Calculated properties

| Formula | Symmetry | System | Functional | Remark | Result |
|---|---|---|---|---|---|
| (100) Ru2Ir3Co2 surface | C2/m | film thickness 13.0 Å | r2SCAN+rVV10 | - | magnetic moment per atom 0.58 μ_B/atom |
| Ca3SnSe4 | - | film with its surfaces parallel to the (110) planes, slab thickness ca. 12 Å, Miller indices {100} referred to the underlying cubic lattice | GGA-PBEsol | - | calculated lowest direct band-gap energy E_dir 1.298 eV |
| VCu2 | - | film with its surfaces parallel to the (101) planes, approximately 10 Å thick, {331} in cubic notation, with gold replacing the outermost copper | optPBE-vdW | - | work function 4.97 eV |
| (001) HfPtPd2 surface | Cmcm | film thickness 9.2 Å | DFT-LDA | - | work function 5.13 eV |
| (010) Pd2Au3Sn2 surface | C2/m | film thickness 3.5 Å | r²SCAN | - | work function 4.63 eV |
| Mg4Ag5Bi | P4/mmm | Pb substituting for Bi, 1 in 4 | GGA-PBEsol | doubtful | average DOS within approximately ±0.4 eV of the Fermi level 0.276 states/eV per atom |
| Ti2VSn | - | film with its surfaces parallel to the (110) planes, roughly 12 angstroms thick, using the ordered phase's crystallographic axes | HSE | doubtful: a missing or small moment may come from starting with too little spin, or none | average DOS within approximately ±0.2 eV of the Fermi level 0.699 states/eV per atom |
| Ta6Nb | R-3 | neutral vacancy on the niobium sublattice, 35-atom host supercell | HSE | - | average DOS within approximately ±0.4 eV of the Fermi level 1.044 states/eV per atom |
| Hf2ZrC2N | P3m1 | - | MACE-MPA-0 (machine-learned potential) | - | elastic stiffness constant C44 192.0 GPa; Poisson's ratio (Voigt–Reuss–Hill average) 0.221; longitudinal wave speed cL in a polycrystal 6.925 km s⁻¹; polycrystalline shear wave velocity 4.147 km s⁻¹; Debye temperature from elastic constants 590.2 K |
| PtPdSi | P4/nmm | neutral antisite platinum on the palladium sublattice, 24-atom host supercell | optB88-vdW | - | average DOS within approximately ±0.4 eV of the Fermi level 0.215 states/eV per atom |
| Mg2ScZn | P4mm | (110) surface, 13.3 Å film | vdW-DF | doubtful: it includes the strain energy of another functional's geometry | E_surf 0.98 J m-2 |
| (100) Ni2PtF8 surface | C2/m | film thickness 9.2 Å | r2SCAN+rVV10 | not the ground state | E_vac − E_CBM 5.53 eV |
| ZnGaBi | F-43m | neutral interstitial hydrogen, 24-atom host supercell | HSE | - | calculated energy gap between occupied and unoccupied states 0.000 eV |
| (100) WCrB surface | Immm | film thickness 7.6 Å | GGA-PBEsol | - | E_surf 4.30 J m-2 |
| Na2CdSiSe4 | I-42m | - | PET-MAD-S 1.6 (machine-learned potential) | - | lowest optical phonon frequency at Γ (imaginary shown as negative) 57.34 1/cm |
| KAcCl4 | P4/mmm | cesium-on-potassium substitution, 1-in-4 replacement | DD-RSH-CAM | - | calculated maximum gap around the Fermi energy 7.779 eV; calculated energy gap between occupied and unoccupied states 7.779 eV |